Computed values

r2SCAN + SOC gives K5LiBi2 in No. 194 an energy separation of the spin-split valence bands of 0.00 meV, a VB spin-splitting coefficient α of 0.00 eV Å, a spin splitting of the conduction band of 0.00 meV and a CB spin-splitting coefficient α of 0.00 eV Å.
r2SCAN + SOC predicts that C12H11Cl2N5O2 in P-1 has an energy separation of the spin-split valence bands of 0.00 meV, a VB spin-splitting coefficient α of 0.00 eV Å, a spin splitting of the conduction band of 0.00 meV and a CB spin-splitting coefficient α of 0.00 eV Å.
r2SCAN + SOC gives Bi(SeO3)Cl in Pnma an energy separation of the spin-split valence bands of 0.00 meV, a VB spin-splitting coefficient α of 0.00 eV Å, a spin splitting of the conduction band of 0.00 meV and a CB spin-splitting coefficient α of 0.00 eV Å.
r2SCAN + SOC predicts that NaP5 in No. 62 has an energy separation of the spin-split valence bands of 0.00 meV, a VB spin-splitting coefficient α of 0.00 eV Å, a spin splitting of the conduction band of 0.00 meV and a CB spin-splitting coefficient α of 0.00 eV Å.
r2SCAN + SOC predicts that C16H8I2N2O2 in No. 14 has an energy separation of the spin-split valence bands of 0.00 meV, a VB spin-splitting coefficient α of 0.00 eV Å, a spin splitting of the conduction band of 0.00 meV and a CB spin-splitting coefficient α of 0.00 eV Å.
r2SCAN + SOC predicts that CaAs2O6 in No. 15 has an energy separation of the spin-split valence bands of 0.00 meV, a VB spin-splitting coefficient α of 0.00 eV Å, a spin splitting of the conduction band of 0.00 meV and a CB spin-splitting coefficient α of 0.00 eV Å.
r2SCAN + SOC predicts that Cd2ScSbO6 in No. 146 has an energy separation of the spin-split valence bands of 9 meV, a VB spin-splitting coefficient α of 0.08 eV Å and a spin splitting of the conduction band of 0.00 meV.
r2SCAN + SOC gives CaGaF5 in No. 19 an energy separation of the spin-split valence bands of 0.00 meV and a spin splitting of the conduction band of 0.00 meV.
r2SCAN + SOC predicts that C9H16N3O2P in No. 4 has an energy separation of the spin-split valence bands of 0.00 meV and a spin splitting of the conduction band of 0.00 meV.
r2SCAN + SOC predicts that KVO2(SO4)·3H2O in No. 4 has an energy separation of the spin-split valence bands of 3 meV and a spin splitting of the conduction band of 0.00 meV.
r2SCAN + SOC gives MgGa2Se2S2 in No. 166 an energy separation of the spin-split valence bands of 0.00 meV, a VB spin-splitting coefficient α of 0.00 eV Å, a spin splitting of the conduction band of 0.00 meV and a CB spin-splitting coefficient α of 0.00 eV Å.
r2SCAN + SOC predicts that C24H36N10Ni in No. 2 has an energy separation of the spin-split valence bands of 0.00 meV, a VB spin-splitting coefficient α of 0.00 eV Å, a spin splitting of the conduction band of 0.00 meV and a CB spin-splitting coefficient α of 0.00 eV Å.